{"formula": "Ba2PbSnO6", "sg": "P4/mmm", "xc": "LDA", "remark": "doubtful", "DOS near E_F (about ±0.2 eV) [states/eV per atom]": 0.051}
{"formula": "simple cubic antimony", "xc": "LDA", "remark": "doubtful", "DOS near E_F (about ±0.2 eV) [states/eV per atom]": 0.467}
{"formula": "NbSSe", "sg": "P-6m2", "xc": "r²SCAN", "DOS near E_F (about ±0.2 eV) [states/eV per atom]": 0.869}
{"formula": "Sn2C3Si3", "sg": "P3m1", "xc": "r²SCAN", "DOS near E_F (about ±0.2 eV) [states/eV per atom]": 0.286}
{"formula": "PtCoSi", "sg": "F-43m", "xc": "PBE", "DOS near E_F (about ±0.2 eV) [states/eV per atom]": 1.215, "average Fermi velocity [10⁵ m/s]": 2.583}
{"formula": "AuGa3", "sg": "Pm-3n", "case": "at 10 GPa", "xc": "PBEsol", "remark": "doubtful", "DOS near E_F (about ±0.2 eV) [states/eV per atom]": 0.373}
{"formula": "AuHgSn8", "sg": "C222", "case": "+1.6% uniaxial strain along [100]", "xc": "vdW-DF2", "remark": "doubtful", "DOS near E_F (about ±0.2 eV) [states/eV per atom]": 0.494}
{"formula": "SrMn2SbBi", "sg": "P3m1", "xc": "RPBE", "remark": "doubtful", "DOS near E_F (about ±0.2 eV) [states/eV per atom]": 0.297}
{"formula": "InBi", "sg": "Pm-3m", "xc": "PBE", "DOS near E_F (about ±0.2 eV) [states/eV per atom]": 0.579, "average Fermi velocity [10⁵ m/s]": 11.13}
{"formula": "cubic perovskite BaNbO3", "sg": "Pm-3m", "case": "+1.5% shear strain between [110] and [001]", "xc": "PBEsol", "DOS near E_F (about ±0.2 eV) [states/eV per atom]": 0.245, "energy relative to the unstrained structure [meV atom⁻¹]": 0.756, "shear component of the stress tensor [GPa]": 1.206}
{"formula": "Cd2AsI", "sg": "R-3m", "case": "+1% (10-10) biaxial strain", "xc": "PBEsol", "DOS near E_F (about ±0.2 eV) [states/eV per atom]": 0.235, "average Fermi velocity [10⁵ m/s]": 6.393, "energy relative to the unstrained structure [meV atom⁻¹]": 0.954, "average in-plane stress (σ_xx + σ_yy)/2 (tensile > 0) [GPa]": 0.693}
{"formula": "RuCoPtNi", "sg": "Pmmm", "xc": "r²SCAN", "DOS near E_F (about ±0.2 eV) [states/eV per atom]": 0.573, "average Fermi velocity [10⁵ m/s]": 4.180, "degree of spin polarisation around E_F [%]": -17.74, "largest local magnetic moment (spin contribution) [μ_B]": 2.141}
{"formula": "TaSnSe4", "case": "sheet, biaxial strain ε_∥ = +1.2%", "xc": "revPBE", "DOS near E_F (about ±0.2 eV) [states/eV per atom]": 0.276}
{"formula": "Cu3Au-type MnNi3", "xc": "LDA", "DOS near E_F (about ±0.2 eV) [states/eV per atom]": 1.037, "average Fermi velocity [10⁵ m/s]": 2.626, "degree of spin polarisation around E_F [%]": -3.66, "largest local magnetic moment (spin contribution) [μ_B]": 3.426, "experimental value": "ordered moment 3.15 μB (for Mn, atomically ordered alloy, approximate value)"}
{"formula": "L12 LaPb3", "sg": "Pm-3m", "xc": "PBEsol", "DOS near E_F (about ±0.2 eV) [states/eV per atom]": 0.664}
{"formula": "BiRuFe2O6", "sg": "R3", "case": "ε_biax = +3% in the (0001) plane, all other strains zero", "xc": "PBEsol", "DOS near E_F (about ±0.2 eV) [states/eV per atom]": 0.578, "degree of spin polarisation around E_F [%]": -42.12, "largest local magnetic moment (spin contribution) [μ_B]": 3.584, "energy relative to the unstrained structure [meV atom⁻¹]": 26.85, "average in-plane stress (σ_xx + σ_yy)/2 (tensile > 0) [GPa]": 10.11}
{"formula": "C11b niobium disilicide", "sg": "I4/mmm", "case": "+0.5% (001) biaxial strain", "xc": "LDA", "DOS near E_F (about ±0.2 eV) [states/eV per atom]": 0.322, "average Fermi velocity [10⁵ m/s]": 6.614, "energy relative to the unstrained structure [meV atom⁻¹]": 0.703, "average in-plane stress (σ_xx + σ_yy)/2 (tensile > 0) [GPa]": 1.853}
{"formula": "titanium arsenide", "sg": "P63/mmc", "case": "initial symmetry P63/mmc", "xc": "LDA", "DOS near E_F (about ±0.2 eV) [states/eV per atom]": 0.472, "shear modulus (VRH average) [GPa]": 83.20, "E_VRH [GPa]": 208.2, "elastic constant C11 [GPa]": 211.4, "elastic constant C12 [GPa]": 89.86, "elastic constant C13 [GPa]": 106.6}
{"formula": "WC-type niobium nitride", "sg": "P-6m2", "case": "+2.25% (0001) biaxial strain", "xc": "rev-vdW-DF2", "DOS near E_F (about ±0.2 eV) [states/eV per atom]": 0.133, "energy relative to the unstrained structure [meV atom⁻¹]": 23.96, "average in-plane stress (σ_xx + σ_yy)/2 (tensile > 0) [GPa]": 15.08}
{"formula": "LiLu2Pt", "sg": "Fm-3m", "case": "uniaxially strained by -0.8% along [001]", "xc": "PBEsol", "DOS near E_F (about ±0.2 eV) [states/eV per atom]": 0.699, "average Fermi velocity [10⁵ m/s]": 3.167, "energy relative to the unstrained structure [meV atom⁻¹]": 0.446, "σ (uniaxial, tension positive) [GPa]": -0.834}
{"formula": "TiSe2", "case": "sheet, on the lattice of TaSe2", "xc": "WC", "DOS near E_F (about ±0.2 eV) [states/eV per atom]": 0.296}
{"formula": "Sc2ZnSi", "sg": "P4/mmm", "xc": "PBEsol", "DOS near E_F (about ±0.2 eV) [states/eV per atom]": 0.682, "average Fermi velocity [10⁵ m/s]": 2.933}
{"formula": "Hf2ZrSe3Te3", "sg": "Cm", "case": "uniaxially strained by -2% along [010]", "xc": "PBE+D3(BJ)", "DOS near E_F (about ±0.2 eV) [states/eV per atom]": 0.228, "energy relative to the unstrained structure [meV atom⁻¹]": 2.638, "σ (uniaxial, tension positive) [GPa]": -1.565}
{"formula": "HfZrTiN3", "sg": "P3m1", "xc": "SCAN", "DOS near E_F (about ±0.2 eV) [states/eV per atom]": 0.331}
{"formula": "selenium", "sg": "Pmc21", "case": "P = 4 GPa", "xc": "rSCAN", "DOS near E_F (about ±0.2 eV) [states/eV per atom]": 0.405}
{"formula": "MoIr3", "sg": "P63/mmc", "xc": "r²SCAN", "remark": "doubtful", "DOS near E_F (about ±0.2 eV) [states/eV per atom]": 0.650}
{"formula": "Ge5As3", "sg": "P4/mmm", "case": "P4/mmm order with 42% unlike pairs", "xc": "LDA+SOC", "remark": "doubtful", "DOS near E_F (about ±0.2 eV) [states/eV per atom]": 0.544}
{"formula": "TiNiSi2", "sg": "P4/mmm", "case": "+1.6% uniaxial strain along [001]", "xc": "LDA", "DOS near E_F (about ±0.2 eV) [states/eV per atom]": 0.482, "average Fermi velocity [10⁵ m/s]": 4.252, "energy relative to the unstrained structure [meV atom⁻¹]": 2.076, "σ (uniaxial, tension positive) [GPa]": 3.359}
{"formula": "ZrAl", "sg": "P4/mmm", "xc": "revTPSS", "DOS near E_F (about ±0.2 eV) [states/eV per atom]": 0.741, "average Fermi velocity [10⁵ m/s]": 4.913}
{"formula": "ScAg2", "sg": "I4/mmm", "case": "uniaxially strained by +1% along [110]", "xc": "r2SCAN+rVV10", "DOS near E_F (about ±0.2 eV) [states/eV per atom]": 0.386}
{"formula": "MnFePd3Ni3", "sg": "P4mm", "case": "-1.5% (001) biaxial strain", "xc": "PBE", "DOS near E_F (about ±0.2 eV) [states/eV per atom]": 0.677, "degree of spin polarisation around E_F [%]": -36.39, "largest local magnetic moment (spin contribution) [μ_B]": 3.651}
{"formula": "Ti4C3N", "sg": "R-3m", "xc": "SCAN", "DOS near E_F (about ±0.2 eV) [states/eV per atom]": 0.195}